{"compound": "tetragonal gold rhenium bromide (Au2ReBr6)", "space_group": "I4/m", "method": "r2SCAN+rVV10", "E_f [eV per atom]": -0.2}
{"compound": "cubic vanadium aluminum germanide (V6AlGe)", "space_group": "Pm-3", "method": "r²SCAN", "maximum local moment m_max [Bohr magnetons]": 0.29, "saturation magnetisation μ_0M_s [T]": 0.26, "unsigned degree of spin polarisation at E_F [%]": 25}